Q: What does DFT (r2SCAN) give for the Mo 3d core level of D019 MoIr3 (reference: molybdenum, in space group 229)?
A: The E_B referred to the Fermi level is 228.50 eV, the core-level shift (CLS) is 0.60 eV, the initial-state contribution to the core-level shift is 0.82 eV and the screening correction to the initial-state core-level shift is -0.22 eV.

Task: estimate the DFT (r2SCAN) result for the Sr 3d core level of SrPdPtSi2 (I-4m2) (reference: strontium, in space group 225).
Answer: E_B referred to the Fermi level 132.40 eV, core-level shift (CLS) -1.80 eV, initial-state contribution to the core-level shift -2.09 eV and screening correction to the initial-state core-level shift 0.29 eV

Task: estimate the DFT (r2SCAN) result for the Si 2p core level of Sr2Sc2Si2O (I4/mmm, #139) (reference: silicon, in space group 227).
Answer: E_B referred to the Fermi level 97.63 eV, core-level shift (CLS) -1.16 eV, initial-state contribution to the core-level shift -0.78 eV and screening correction to the initial-state core-level shift -0.38 eV

Task: estimate the DFT (r2SCAN) result for the Ge 3d core level of Hf3Ge (P42/n, #86) (reference: germanium, in space group 227).
Answer: E_B referred to the Fermi level 28.04 eV, core-level shift (CLS) -1.32 eV, initial-state contribution to the core-level shift -1.13 eV and screening correction to the initial-state core-level shift -0.19 eV

Q: What does DFT (r2SCAN) give for the Hg 4f core level of stannite-type Cu2HgSnS4 (reference: mercury, in space group 166)?
A: The E_B referred to the Fermi level is 100.03 eV, the core-level shift (CLS) is 0.13 eV, the initial-state contribution to the core-level shift is -0.17 eV and the screening correction to the initial-state core-level shift is 0.31 eV.

Task: estimate the DFT (r2SCAN) result for the V 2p core level of D022 VPt3 (reference: vanadium, in space group 229).
Answer: E_B referred to the Fermi level 512.26 eV, core-level shift (CLS) 0.16 eV, initial-state contribution to the core-level shift 1.06 eV and screening correction to the initial-state core-level shift -0.91 eV

Task: estimate the DFT (r2SCAN) result for the Ti 2p core level of AlTi7N8 (Fm-3m, #225) (reference: titanium, in space group 194).
Answer: E_B referred to the Fermi level 454.71 eV, core-level shift (CLS) 0.91 eV, initial-state contribution to the core-level shift 1.02 eV and screening correction to the initial-state core-level shift -0.11 eV

Task: estimate the DFT (r2SCAN) result for the Pd 3d core level of Hf2Pd (I4/mmm, #139) (reference: palladium, in space group 225).
Answer: E_B referred to the Fermi level 336.81 eV, core-level shift (CLS) 1.73 eV, initial-state contribution to the core-level shift 1.26 eV and screening correction to the initial-state core-level shift 0.47 eV

Task: estimate the DFT (r2SCAN) result for the O 1s core level of Ca4Ir6O19 (I23, #197) (reference: IrO2, in space group 136).
Answer: E_B referred to the Fermi level 528.74 eV, core-level shift (CLS) -1.26 eV, initial-state contribution to the core-level shift -1.34 eV and screening correction to the initial-state core-level shift 0.07 eV

Task: estimate the DFT (r2SCAN) result for the Pd 3d core level of LaPd2Si2 (I4/mmm, #139) (reference: palladium, in space group 225).
Answer: E_B referred to the Fermi level 336.55 eV, core-level shift (CLS) 1.47 eV, initial-state contribution to the core-level shift 0.90 eV and screening correction to the initial-state core-level shift 0.57 eV

Q: What does DFT (r2SCAN) give for the Y 3d core level of rock-salt yttrium antimonide (Fm-3m, #225) (reference: yttrium, in space group 194)?
A: The E_B referred to the Fermi level is 156.66 eV, the core-level shift (CLS) is 0.86 eV, the initial-state contribution to the core-level shift is 0.39 eV and the screening correction to the initial-state core-level shift is 0.47 eV.

Task: estimate the hybrid DFT (HSE06) result for the Si 2p3/2 core level of tetragonal yttrium disilicide.
Answer: E_B referred to the Fermi level 99.38 eV

Task: estimate the hybrid DFT (HSE06) result for the In 3d5/2 core level of SrIrIn2 (Cmcm, #63).
Answer: E_B referred to the Fermi level 440.93 eV

Task: estimate the DFT (r2SCAN) result for the Y 3d core level of CrB-type yttrium monosilicide (reference: yttrium, in space group 194).
Answer: E_B referred to the Fermi level 155.60 eV, core-level shift (CLS) -0.20 eV, initial-state contribution to the core-level shift -0.39 eV and screening correction to the initial-state core-level shift 0.19 eV

Task: estimate the DFT (r2SCAN) result for the Sn 3d core level of CoInSn (Fddd, #70) (reference: white tin, in space group 141).
Answer: E_B referred to the Fermi level 485.06 eV, core-level shift (CLS) 0.16 eV, initial-state contribution to the core-level shift 0.02 eV and screening correction to the initial-state core-level shift 0.14 eV

Q: What does DFT (r2SCAN) give for the Co 2p core level of Co4Pt (I4/m, #87) (reference: CoTe2, in space group 164)?
A: The E_B referred to the Fermi level is 778.35 eV, the core-level shift (CLS) is 0.29 eV, the initial-state contribution to the core-level shift is 1.03 eV and the screening correction to the initial-state core-level shift is -0.74 eV.